{"compound": "silicon carbodiimide nitride", "space_group": "Aea2", "system": "Na at the Si position", "method": "r²SCAN", "nearest-neighbour distance d_NN of Na (neighbour: N), charge +3 [angstrom]": 2.44, "Na dopant offset from the lattice site at q = +3 [angstrom]": 3.06, "nearest-neighbour distance d_NN of Na (neighbour: N), charge 0 [angstrom]": 2.42, "Na dopant offset from the lattice site at q = 0 [angstrom]": 1.93, "nearest-neighbour distance d_NN of Na (neighbour: N), charge -1 [angstrom]": 2.34, "Na dopant offset from the lattice site at q = -1 [angstrom]": 1.53}